Within DFT-r2SCAN, the (100) surface of sulvanite-type Cu₃Se₄Ta (P-43m) (remark: may be polar) is found to have a surface energy σ of 0.64 J/m².
S₃Sr₂Y (C2/m) was studied in r²SCAN+rVV10, where its mean atomic volume equals 24.6 A^3/atom.
Bi12NbO20 (I23) was studied in r²SCAN+rVV10, where its mean atomic volume equals 16.2 A^3/atom.
Pb₂₉Se₃₀Te (P4/m) was studied in HSEsol, where its magnetic moment equals 0.00 μB per atom.
Within DFT-r2SCAN, C₈CsHf₈P₄Se₈Ta₈ (P-6m2) is found to have a formation energy from the elements of -1.10 eV per atom.
O₄Rb₂Tc (I4/mmm) was studied in DFT-r2SCAN, where its magnetic moment equals 0.00 μB per atom.
Within DFT-HSE06, andalusite-type Al₂GeO₅ is found to have a mean atomic volume of 11.3 A^3/atom.
The (010) surface of OSn (Pca2₁) was studied in DFT-r2SCAN, where its ionization potential equals 5.18 eV. Experimentally, OSn (P4/nmm) has an ionisation energy of 4.65 eV (film, p-type, measured in air, photoelectron spectroscopy in air).